HfNiP (P-6m2), Al substituting for Ni, 1 in 12 by PBEsol+DMFT → largest long-lived d-shell local moment in the paramagnetic state 0.037 Bohr magnetons, maximum short-time (τ = 0) d-shell moment 0.983 Bohr magnetons
YScIr (Pnma), (001) surface, 12.8 Å film by HISS → DOS within ~0.2 eV of EF 0.677 states/eV per atom
cubic Rb₂ReBr₆ (Fm3̄m, #225) by r2SCAN (remark: not the ground state) → formation energy per atom -1.37 eV atom⁻¹
Ni3Fe3Cu2 (Cmmm) by PBEsol (remark: doubtful: the cell and its end members may not have kept one structure) → ΔE_mix vs. Cmmm Ni₃Cu₅ and Cmmm Ni₃Fe₅ 33.23 meV per atom
(100) orthorhombic ordered Rb₀.₅Li₀.₅Br surface (Immm, #71), 8.5 Å thick film by PBEsol → ionization potential 6.02 eV
NbCuAl (I4mm), (100) surface, 4.3 Å film by HISS (remark: doubtful: it includes the strain energy of another functional's geometry) → E_surf 2.26 J m⁻²
(100) tetragonal HfFe₄Ge₂ surface (P4₂/mnm, #136), 10.4 Å thick film by HSE12s (remark: doubtful: it includes the strain energy of another functional's geometry) → E_surf 1.33 J m⁻²
V3Mo (Cmcm), (001) surface, 4.3 Å film by vdW-DF3-opt2 → DOS within ~0.2 eV of EF 1.567 states/eV per atom
Sc4Pt3Ga (R-3m), (11-20) surface, 9.3 Å film by HSE06 → DOS within ~0.2 eV of EF 0.523 states/eV per atom
tetragonal MgY₃Pd₄ (P4/mmm, #123), neutral B interstitial defect (Bᵢ), 32-atom supercell, elemental reference states by PET-MAD-S 1.6 (machine-learned potential) → formation enthalpy 1.15 eV
V2Ru3Fe3 (R3m), Cu substituting for Fe (next to 1 Fe, 7 Ru and 6 V), 1 in 12 by r2SCAN (remark: doubtful) → DOS within ~0.4 eV of EF 0.562 states/eV per atom, spin polarization around the Fermi energy -9.95 %, total magnetic moment per cell 34.76 Bohr magnetons, largest local spin magnetic moment μ_spin 3.263 Bohr magnetons
NiAg6Zn (P4/mmm) by LDA → DOS within ~0.4 eV of EF 0.426 states/eV per atom
ilmenite-type CuVO₃ (R3̄, #148) by rMS-RPBEl → calculated maximum gap around the Fermi energy 0.685 eV, calculated gap between the highest occupied and lowest unoccupied levels 0.685 eV
tetragonal Y₂Sc₂CSb₂ (I4/mmm, #139), neutral Sb on the Y site (SbY), 35-atom supercell, elemental reference states by PBEsol → formation enthalpy 3.24 eV
tetragonal Sc₂TiSnN (P4/mmm, #123) by PBEsol → second-order elastic constant C33 279.4 GPa, second-order elastic constant C44 77.22 GPa, Poisson's ratio (Voigt–Reuss–Hill average) 0.258
triclinic Ni₂B₂ClF₉ (P1, #1), two dopants in close proximity by HSE06 (remark: not the ground state; doubtful: it includes the strain energy of another functional's geometry) → binding energy Eb of the defect pair (negative for attraction) 0.880 eV
tetragonal Pt₈CuAg₃ (P4̄m2, #115) by EAM (force field) → ω_max(Γ) of the simulation cell 220.4 cm-1
monoclinic La₃Rh₂Pt₇ (C2/m, #12), neutral vacant Pt site (VPt) (6-fold site), 36-atom simulation cell by optB88-vdW → DOS within ~0.4 eV of EF 0.782 states/eV per atom
triclinic Be₂H₃BO₅ (P1, #1) by HSE12s → calculated lowest direct bandgap 8.016 eV
monoclinic ordered AuAl₀.₅Ga₀.₅GeSe₄ (C2, #5) by TM (remark: doubtful) → directional harmonic mean hole mass ⟨1/mh*⟩⁻¹ 1.297 m₀
Pt8Sb (I4/mmm), neutral Pt vacancy (next to 11 Pt and 1 Sb), 27-atom cell, Sb-rich by HSE06 (remark: doubtful: it includes the strain energy of another functional's geometry) → formation enthalpy 0.85 eV
Mg5Se4Te (I-4m2), (100) surface, 6.4 Å film by PBEsol → electron affinity χ 3.40 eV
MgCuPI (Pmm2), neutral P vacancy, 32-atom cell, from the pure elements by PBEsol → formation enthalpy 0.28 eV
α-BiSeO₃Cl, neutral vacant O site (VO) (site 3 of 3), 24-atom supercell, elemental reference states by HSE06 → formation enthalpy 2.43 eV